| Compound | Space group | Theory | Minimum optical phonon frequency ω<sub>min</sub> at the Γ point (imaginary modes negative) [1/cm] |
|---|---|---|---|
| wurtzite CdTe | P63mc | DFT-PBE | 27.33 |